{"compound": "rhenium–lead neutral-atom pair in isolation", "system": "lowest-energy state found, with respect to the isolated atoms", "method": "scalar-relativistic Hartree-Fock", "remark": "not checked against measurements; lacks spin-orbit coupling, which matters here", "energy relative to the separated atoms at R = 1.2 Å [eV]": 155.0, "energy relative to the separated atoms at R = 1.3 Å [eV]": 104.6, "energy relative to the separated atoms at R = 1.4 Å [eV]": 71.65, "energy relative to the separated atoms at R = 1.5 Å [eV]": 49.31, "energy relative to the separated atoms at R = 1.6 Å [eV]": 33.57, "energy relative to the separated atoms at R = 1.8 Å [eV]": 15.28}
{"compound": "potassium–bismuth neutral-atom pair in isolation", "system": "lowest-energy state found, with respect to the isolated atoms", "method": "scalar-relativistic r2SCAN", "remark": "not checked against measurements; lacks spin-orbit coupling, which matters here", "energy relative to the separated atoms at R = 1.8 Å [eV]": 10.85, "energy relative to the separated atoms at R = 2 Å [eV]": 5.450, "energy relative to the separated atoms at R = 2.2 Å [eV]": 2.836, "energy relative to the separated atoms at R = 2.4 Å [eV]": 1.098, "energy relative to the separated atoms at R = 2.6 Å [eV]": 0.075, "energy relative to the separated atoms at R = 2.8 Å [eV]": -0.491}
{"compound": "fluorine–strontium neutral-atom pair in isolation", "system": "lowest-energy state found, with respect to the isolated atoms", "method": "scalar-relativistic ωB97M-V", "remark": "not checked against measurements", "energy relative to the separated atoms at R = 0.45 Å [eV]": 962.9, "energy relative to the separated atoms at R = 0.5 Å [eV]": 720.0, "energy relative to the separated atoms at R = 0.6 Å [eV]": 419.6, "energy relative to the separated atoms at R = 0.7 Å [eV]": 244.4, "energy relative to the separated atoms at R = 0.8 Å [eV]": 141.9, "energy relative to the separated atoms at R = 0.9 Å [eV]": 83.46}
{"compound": "rubidium–iodine neutral-atom pair in isolation", "system": "lowest-energy state found, with respect to the isolated atoms", "method": "scalar-relativistic MP2", "remark": "not checked against measurements", "energy relative to the separated atoms at R = 0.9 Å [eV]": 385.3, "energy relative to the separated atoms at R = 1 Å [eV]": 256.3, "energy relative to the separated atoms at R = 1.1 Å [eV]": 176.4, "energy relative to the separated atoms at R = 1.2 Å [eV]": 123.7, "energy relative to the separated atoms at R = 1.3 Å [eV]": 87.18, "energy relative to the separated atoms at R = 1.4 Å [eV]": 61.35}
{"compound": "oxygen–silicon neutral-atom pair in isolation", "system": "lowest-energy state found, with respect to the isolated atoms", "method": "scalar-relativistic r2SCAN", "remark": "not checked against measurements", "energy relative to the separated atoms at R = 0.35 Å [eV]": 786.4, "energy relative to the separated atoms at R = 0.4 Å [eV]": 553.8, "energy relative to the separated atoms at R = 0.45 Å [eV]": 400.7, "energy relative to the separated atoms at R = 0.5 Å [eV]": 297.9, "energy relative to the separated atoms at R = 0.6 Å [eV]": 177.4, "energy relative to the separated atoms at R = 0.7 Å [eV]": 113.6}
{"compound": "an isolated pair of neutral Be and Ar atoms", "system": "lowest electronic state found, relative to the separate atoms", "method": "scalar-relativistic Hartree-Fock", "remark": "not checked against measurements", "energy relative to the separated atoms at R = 3.5 Å [eV]": 0.074}
{"compound": "phosphorus–platinum neutral-atom pair in isolation", "system": "lowest-energy state found, with respect to the isolated atoms", "method": "scalar-relativistic MP2", "remark": "not checked against measurements", "energy relative to the separated atoms at R = 0.5 Å [eV]": 1652.5, "energy relative to the separated atoms at R = 0.6 Å [eV]": 915.6, "energy relative to the separated atoms at R = 0.7 Å [eV]": 542.6, "energy relative to the separated atoms at R = 0.8 Å [eV]": 332.3, "energy relative to the separated atoms at R = 0.9 Å [eV]": 204.0}
{"compound": "fluorine–potassium neutral-atom pair in isolation", "system": "lowest-energy state found, with respect to the isolated atoms", "method": "scalar-relativistic Hartree-Fock", "remark": "not checked against measurements", "energy relative to the separated atoms at R = 0.9 Å [eV]": 53.25, "energy relative to the separated atoms at R = 1 Å [eV]": 34.60, "energy relative to the separated atoms at R = 1.1 Å [eV]": 23.42, "energy relative to the separated atoms at R = 1.2 Å [eV]": 16.00, "energy relative to the separated atoms at R = 1.3 Å [eV]": 10.53, "energy relative to the separated atoms at R = 1.4 Å [eV]": 6.290}
{"compound": "chromium–lead neutral-atom pair in isolation", "system": "lowest-energy state found, with respect to the isolated atoms", "method": "scalar-relativistic ωB97M-V", "remark": "not checked against measurements", "energy relative to the separated atoms at R = 0.7 Å [eV]": 785.2, "energy relative to the separated atoms at R = 0.8 Å [eV]": 467.7, "energy relative to the separated atoms at R = 0.9 Å [eV]": 292.9}
{"compound": "lithium–calcium neutral-atom pair in isolation", "system": "lowest-energy state found, with respect to the isolated atoms", "method": "scalar-relativistic LDA", "remark": "not checked against measurements", "energy relative to the separated atoms at R = 0.7 Å [eV]": 77.93, "energy relative to the separated atoms at R = 0.8 Å [eV]": 52.97, "energy relative to the separated atoms at R = 0.9 Å [eV]": 35.89, "energy relative to the separated atoms at R = 1 Å [eV]": 24.20, "energy relative to the separated atoms at R = 1.1 Å [eV]": 16.39, "energy relative to the separated atoms at R = 1.2 Å [eV]": 11.28}
{"compound": "arsenic–strontium neutral-atom pair in isolation", "system": "lowest-energy state found, with respect to the isolated atoms", "method": "scalar-relativistic ωB97M-V", "remark": "not checked against measurements", "energy relative to the separated atoms at R = 1.3 Å [eV]": 48.67, "energy relative to the separated atoms at R = 1.4 Å [eV]": 32.86, "energy relative to the separated atoms at R = 1.5 Å [eV]": 22.31, "energy relative to the separated atoms at R = 1.6 Å [eV]": 15.24, "energy relative to the separated atoms at R = 1.8 Å [eV]": 6.913, "energy relative to the separated atoms at R = 2 Å [eV]": 2.679}
{"compound": "an isolated pair of neutral Zn and Os atoms", "system": "lowest electronic state found, relative to the separate atoms", "method": "scalar-relativistic PBE0", "remark": "not checked against measurements; lacks spin-orbit coupling, which matters here", "energy relative to the separated atoms at R = 1 Å [eV]": 164.2, "energy relative to the separated atoms at R = 1.1 Å [eV]": 102.6, "energy relative to the separated atoms at R = 1.2 Å [eV]": 64.96, "energy relative to the separated atoms at R = 1.3 Å [eV]": 41.78, "energy relative to the separated atoms at R = 1.4 Å [eV]": 27.31, "energy relative to the separated atoms at R = 1.5 Å [eV]": 17.49}
{"compound": "nitrogen–rhenium neutral-atom pair in isolation", "system": "lowest-energy state found, with respect to the isolated atoms", "method": "scalar-relativistic ωB97M-V", "remark": "not checked against measurements", "energy relative to the separated atoms at R = 0.2 Å [eV]": 8254.7, "energy relative to the separated atoms at R = 0.25 Å [eV]": 5050.8, "energy relative to the separated atoms at R = 0.3 Å [eV]": 3288.8, "energy relative to the separated atoms at R = 0.35 Å [eV]": 2204.9, "energy relative to the separated atoms at R = 0.4 Å [eV]": 1518.7, "energy relative to the separated atoms at R = 0.45 Å [eV]": 1077.0}
{"compound": "strontium–thallium neutral-atom pair in isolation", "system": "lowest-energy state found, with respect to the isolated atoms", "method": "scalar-relativistic PBE0", "remark": "not checked against measurements; lacks spin-orbit coupling, which matters here", "energy relative to the separated atoms at R = 1.1 Å [eV]": 178.7, "energy relative to the separated atoms at R = 1.2 Å [eV]": 119.3, "energy relative to the separated atoms at R = 1.3 Å [eV]": 81.25, "energy relative to the separated atoms at R = 1.4 Å [eV]": 56.21, "energy relative to the separated atoms at R = 1.5 Å [eV]": 39.39, "energy relative to the separated atoms at R = 1.6 Å [eV]": 27.77}
{"compound": "carbon–argon neutral-atom pair in isolation", "system": "lowest-energy state found, with respect to the isolated atoms", "method": "scalar-relativistic PBE0", "remark": "not checked against measurements", "energy relative to the separated atoms at R = 1.4 Å [eV]": 3.886, "energy relative to the separated atoms at R = 1.5 Å [eV]": 2.529, "energy relative to the separated atoms at R = 1.6 Å [eV]": 1.661, "energy relative to the separated atoms at R = 1.8 Å [eV]": 0.698, "energy relative to the separated atoms at R = 2 Å [eV]": 0.255, "energy relative to the separated atoms at R = 2.2 Å [eV]": 0.061}
{"compound": "an isolated pair of neutral S and Nb atoms", "system": "lowest electronic state found, relative to the separate atoms", "method": "scalar-relativistic LDA", "remark": "not checked against measurements", "energy relative to the separated atoms at R = 0.5 Å [eV]": 1219.0, "energy relative to the separated atoms at R = 0.6 Å [eV]": 696.3, "energy relative to the separated atoms at R = 0.7 Å [eV]": 429.9, "energy relative to the separated atoms at R = 0.8 Å [eV]": 274.1, "energy relative to the separated atoms at R = 0.9 Å [eV]": 174.0, "energy relative to the separated atoms at R = 1 Å [eV]": 109.1}
{"compound": "technetium–ruthenium neutral-atom pair in isolation", "system": "lowest-energy state found, with respect to the isolated atoms", "method": "scalar-relativistic ωB97M-V", "remark": "not checked against measurements", "energy relative to the separated atoms at R = 0.3 Å [eV]": 11126.1, "energy relative to the separated atoms at R = 0.35 Å [eV]": 7631.4, "energy relative to the separated atoms at R = 0.4 Å [eV]": 5313.3, "energy relative to the separated atoms at R = 0.45 Å [eV]": 3741.1, "energy relative to the separated atoms at R = 0.5 Å [eV]": 2722.3, "energy relative to the separated atoms at R = 0.6 Å [eV]": 1547.8}
{"compound": "isolated neutral Re–Re diatomic system", "system": "lowest-energy state found, with respect to the isolated atoms", "method": "scalar-relativistic CCSD(T)", "remark": "not checked against measurements", "energy relative to the separated atoms at R = 0.5 Å [eV]": 5214.6}
{"compound": "germanium–niobium neutral-atom pair in isolation", "system": "lowest-energy state found, with respect to the isolated atoms", "method": "scalar-relativistic LDA", "remark": "not checked against measurements", "energy relative to the separated atoms at R = 0.7 Å [eV]": 609.8, "energy relative to the separated atoms at R = 0.8 Å [eV]": 364.8, "energy relative to the separated atoms at R = 0.9 Å [eV]": 228.7, "energy relative to the separated atoms at R = 1 Å [eV]": 146.4, "energy relative to the separated atoms at R = 1.1 Å [eV]": 94.09, "energy relative to the separated atoms at R = 1.2 Å [eV]": 60.02}
{"compound": "arsenic–selenium neutral-atom pair in isolation", "system": "lowest-energy state found, with respect to the isolated atoms", "method": "scalar-relativistic LDA", "remark": "not checked against measurements", "energy relative to the separated atoms at R = 1.2 Å [eV]": 48.95, "energy relative to the separated atoms at R = 1.3 Å [eV]": 30.07, "energy relative to the separated atoms at R = 1.4 Å [eV]": 17.38, "energy relative to the separated atoms at R = 1.5 Å [eV]": 8.896, "energy relative to the separated atoms at R = 1.6 Å [eV]": 3.301, "energy relative to the separated atoms at R = 1.8 Å [eV]": -2.542}
{"compound": "titanium–gallium neutral-atom pair in isolation", "system": "lowest-energy state found, with respect to the isolated atoms", "method": "scalar-relativistic Hartree-Fock", "remark": "not checked against measurements", "energy relative to the separated atoms at R = 2 Å [eV]": 2.139, "energy relative to the separated atoms at R = 2.2 Å [eV]": 0.809}
{"compound": "calcium–tungsten neutral-atom pair in isolation", "system": "lowest-energy state found, with respect to the isolated atoms", "method": "scalar-relativistic LDA", "remark": "not checked against measurements", "energy relative to the separated atoms at R = 0.3 Å [eV]": 8417.6, "energy relative to the separated atoms at R = 0.35 Å [eV]": 5615.4, "energy relative to the separated atoms at R = 0.4 Å [eV]": 3852.3, "energy relative to the separated atoms at R = 0.45 Å [eV]": 2692.8, "energy relative to the separated atoms at R = 0.5 Å [eV]": 1928.1, "energy relative to the separated atoms at R = 0.6 Å [eV]": 1059.1}
{"compound": "sulfur–titanium neutral-atom pair in isolation", "system": "lowest-energy state found, with respect to the isolated atoms", "method": "scalar-relativistic MP2", "remark": "not checked against measurements", "energy relative to the separated atoms at R = 1.6 Å [eV]": -0.155, "energy relative to the separated atoms at R = 1.8 Å [eV]": -3.517}
{"compound": "rubidium–bismuth neutral-atom pair in isolation", "system": "lowest-energy state found, with respect to the isolated atoms", "method": "scalar-relativistic ωB97M-V", "remark": "not checked against measurements; lacks spin-orbit coupling, which matters here", "energy relative to the separated atoms at R = 1.8 Å [eV]": 15.09, "energy relative to the separated atoms at R = 2 Å [eV]": 7.372, "energy relative to the separated atoms at R = 2.2 Å [eV]": 3.536, "energy relative to the separated atoms at R = 2.4 Å [eV]": 1.646, "energy relative to the separated atoms at R = 2.6 Å [eV]": 0.436, "energy relative to the separated atoms at R = 2.8 Å [eV]": -0.335}
{"compound": "an isolated pair of neutral Fe and In atoms", "system": "lowest electronic state found, relative to the separate atoms", "method": "scalar-relativistic ωB97M-V", "remark": "not checked against measurements", "energy relative to the separated atoms at R = 2.2 Å [eV]": -0.177, "energy relative to the separated atoms at R = 2.4 Å [eV]": -0.752}
{"compound": "gallium–cesium neutral-atom pair in isolation", "system": "lowest-energy state found, with respect to the isolated atoms", "method": "scalar-relativistic MP2", "remark": "not checked against measurements", "energy relative to the separated atoms at R = 1.6 Å [eV]": 20.43, "energy relative to the separated atoms at R = 1.8 Å [eV]": 10.29, "energy relative to the separated atoms at R = 2 Å [eV]": 5.190, "energy relative to the separated atoms at R = 2.2 Å [eV]": 2.496, "energy relative to the separated atoms at R = 2.4 Å [eV]": 1.028, "energy relative to the separated atoms at R = 2.6 Å [eV]": 0.237}
{"compound": "isolated neutral Fe–Fe diatomic system", "system": "lowest-energy state found, with respect to the isolated atoms", "method": "scalar-relativistic PBE0", "remark": "not checked against measurements", "energy relative to the separated atoms at R = 2 Å [eV]": -0.336}
{"compound": "chlorine–selenium neutral-atom pair in isolation", "system": "lowest-energy state found, with respect to the isolated atoms", "method": "scalar-relativistic ωB97M-V", "remark": "not checked against measurements", "energy relative to the separated atoms at R = 0.2 Å [eV]": 10756.0, "energy relative to the separated atoms at R = 0.25 Å [eV]": 6598.8, "energy relative to the separated atoms at R = 0.3 Å [eV]": 4275.6, "energy relative to the separated atoms at R = 0.35 Å [eV]": 2921.6, "energy relative to the separated atoms at R = 0.4 Å [eV]": 2092.5, "energy relative to the separated atoms at R = 0.45 Å [eV]": 1546.3}
{"compound": "boron–sulfur neutral-atom pair in isolation", "system": "lowest-energy state found, with respect to the isolated atoms", "method": "scalar-relativistic LDA", "remark": "not checked against measurements", "energy relative to the separated atoms at R = 0.3 Å [eV]": 876.2, "energy relative to the separated atoms at R = 0.35 Å [eV]": 610.3, "energy relative to the separated atoms at R = 0.4 Å [eV]": 434.2, "energy relative to the separated atoms at R = 0.45 Å [eV]": 315.8, "energy relative to the separated atoms at R = 0.5 Å [eV]": 235.0, "energy relative to the separated atoms at R = 0.6 Å [eV]": 139.2}
{"compound": "isolated neutral Mo–Mo diatomic system", "system": "lowest-energy state found, with respect to the isolated atoms", "method": "scalar-relativistic PBE0", "remark": "not checked against measurements", "energy relative to the separated atoms at R = 0.7 Å [eV]": 859.9, "energy relative to the separated atoms at R = 0.8 Å [eV]": 514.4, "energy relative to the separated atoms at R = 0.9 Å [eV]": 302.2, "energy relative to the separated atoms at R = 1 Å [eV]": 177.2, "energy relative to the separated atoms at R = 1.1 Å [eV]": 103.8, "energy relative to the separated atoms at R = 1.2 Å [eV]": 59.98}
{"compound": "krypton–lead neutral-atom pair in isolation", "system": "lowest-energy state found, with respect to the isolated atoms", "method": "scalar-relativistic LDA", "remark": "not checked against measurements; lacks spin-orbit coupling, which matters here", "energy relative to the separated atoms at R = 1.1 Å [eV]": 173.6, "energy relative to the separated atoms at R = 1.2 Å [eV]": 115.9, "energy relative to the separated atoms at R = 1.3 Å [eV]": 78.67, "energy relative to the separated atoms at R = 1.4 Å [eV]": 53.98, "energy relative to the separated atoms at R = 1.5 Å [eV]": 37.25, "energy relative to the separated atoms at R = 1.6 Å [eV]": 25.75}
{"compound": "nickel–rhenium neutral-atom pair in isolation", "system": "lowest-energy state found, with respect to the isolated atoms", "method": "scalar-relativistic CCSD(T)", "remark": "not checked against measurements", "energy relative to the separated atoms at R = 0.35 Å [eV]": 7472.6, "energy relative to the separated atoms at R = 0.9 Å [eV]": 237.1}